DFT results

With B2GP-PLYP-D3(BJ)//ωB97X-D3(BJ), we obtain for the gas-phase electron-impact dissociative ionization GeCl₃(OCH₂CF₃) + e⁻ → Cl⁺ + GeCl₂(OCH₂CF₃) + 2e⁻ (remark: not checked against measurements) a 0 K thermochemical limit for the reaction of 16.68 eV.
With ωB97M-V//ωB97X-D3(BJ), we obtain for the gas-phase dissociative ionization e⁻ + Ga(OH) → Ga⁺ + OH + 2 e⁻ (remark: not checked against measurements) a 0 K thermochemical limit for the reaction of 10.57 eV.
With B2GP-PLYP-D3(BJ)//ωB97X-D3(BJ), we obtain for the gas-phase dissociative ionization e⁻ + Al(allyl)3 → Al(allyl)2 + allyl⁺ + 2 e⁻ (remark: not checked against measurements) a 0 K thermochemical limit for the reaction of 10.72 eV.
With PBE0-D3(BJ)//ωB97X-D3(BJ), we obtain for the gas-phase dissociative ionization e⁻ + TiMe2 → TiMe⁺ + CH3 + 2 e⁻ (remark: not checked against measurements) a 0 K thermochemical limit for the reaction of 9.05 eV.
With ωB97M-V//ωB97X-D3(BJ), we obtain for the gas-phase dissociative ionization e⁻ + InH2(PH3) → InH2⁺ + PH3 + 2 e⁻ (remark: not checked against measurements) a 0 K thermochemical limit for the reaction of 6.95 eV.
With r²SCAN-D4//ωB97X-D3(BJ), we obtain for the TeCl₂ + O⁻ channel of DEA to gaseous TeOCl₂ (remark: not checked against measurements) a 0 K thermochemical limit for the reaction of 2.47 eV.
Calculations on the gas-phase dissociative electron attachment e⁻ + GaMe(NHtBu) → GaMe + NHtBu⁻ with B2GP-PLYP-D3(BJ)//ωB97X-D3(BJ) (remark: not checked against measurements) yield a 0 K thermochemical limit for the reaction of 1.22 eV.
With r²SCAN-D4//ωB97X-D3(BJ), we obtain for the gas-phase dissociative ionization e⁻ + SiF3(NEt2) → SiF2(NEt2)⁺ + F + 2 e⁻ (remark: not checked against measurements) a 0 K thermochemical limit for the reaction of 13.84 eV.